Crystal; Case; Method; Remark; Result
PH₃ adsorbate on a Mo/Si-terminated (110) slab of tetragonal MoSi₂; -; detailed balance with unit sticking on optB88-vdW//rev-vdW-DF2; the same calculation in rev-vdW-DF2 missed its lab check on binding energies; "base-10 logarithm of the desorption rate constant in s⁻¹ at 200 °C 0.3; base-10 logarithm of the desorption rate constant in s⁻¹ at 300 °C 2.9; base-10 logarithm of the desorption rate constant in s⁻¹ at 400 °C 4.7"
aq. reaction producing SiH₃(OH) + Si(OH)₄ from H₂O + Si(OH)₃(SiH₂OH); non-ionized species at 1 mol·L⁻¹ in pure water, solvent not modeled explicitly; LC-ωPBE-D3(BJ)/SMD//B3LYP-D4; checked against only a few measurements; free energy of reaction ΔG_r (T = 25 °C) -124.7 kJ mol⁻¹